Computed values

We ran transition-state theory on rev-vdW-DF2//r²SCAN+rVV10 on the reaction OH* + phenol → OPh* + H2O (surface group's replacement) on α-cristobalite SiO2(101) with a single-silanol density of 4.9 nm⁻² (cell area 1.63 nm²) (remark: not checked against measurements) and found that its base-10 logarithm of the forward reaction rate (s⁻¹ per vacant site) for the gaseous reactant at 1 Torr and 100 °C is -7.1, its base-10 logarithm of the forward reaction rate (s⁻¹ per vacant site) for the gaseous reactant at 1 Torr and 200 °C is -5.6, its base-10 logarithm of the forward reaction rate (s⁻¹ per vacant site) for the gaseous reactant at 1 Torr and 300 °C is -4.6, its base-10 logarithm of the forward reaction rate (s⁻¹ per vacant site) for the gaseous reactant at 1 Torr and 400 °C is -3.9, its log10 of the rate constant (s⁻¹) for reaction from the adsorbed state at 100 °C is -5.7 and its log10 of the rate constant (s⁻¹) for reaction from the adsorbed state at 200 °C is -2.0. When the etch step (*Si)Si(OH)3 + HF(g) → *SiH + SiF(OH)3(g) (HF breaking the last Si-Si back bond; once the site has reacted with 2 H2O) on H-terminated Si(110) (one H per surface Si atom) (cell area 1.25 nm²) is calculated with transition-state theory on rev-vdW-DF2//r²SCAN+rVV10 (remark: r2SCAN+rVV10 missed its lab check on barriers), the base-10 logarithm of the reaction rate in s⁻¹ per unoccupied site, starting from the gaseous reactant at 1 Torr and 25 °C is -15.3, the base-10 logarithm of the reaction rate in s⁻¹ per unoccupied site, starting from the gaseous reactant at 1 Torr and 250 °C is -7.6, the base-10 logarithm of the reaction rate in s⁻¹ per unoccupied site, starting from the gaseous reactant at 1 Torr and 600 °C is -3.4, the log10 of the rate constant in s⁻¹ for reaction from the adsorbed state at 25 °C is -12.7, the log10 of the rate constant in s⁻¹ for reaction from the adsorbed state at 250 °C is -2.0 and the log10 of the rate constant in s⁻¹ for reaction from the adsorbed state at 600 °C is 3.7. When the etch step (*Ge)GeCl3 + HCl(g) → *GeH + GeCl4(g) (HCl breaking the last Ge-Ge back bond) on Ge(111), with one H on each top Ge atom (1.25 nm² cell) is calculated with transition-state theory on RPBE//r²SCAN+rVV10 (remark: r2SCAN+rVV10 missed its lab check on barriers), the base-10 logarithm of the reaction rate in s⁻¹ per unoccupied site, starting from the gaseous reactant at 1 Torr and 25 °C is -36.3, the base-10 logarithm of the reaction rate in s⁻¹ per unoccupied site, starting from the gaseous reactant at 1 Torr and 250 °C is -19.6 and the base-10 logarithm of the reaction rate in s⁻¹ per unoccupied site, starting from the gaseous reactant at 1 Torr and 600 °C is -10.5.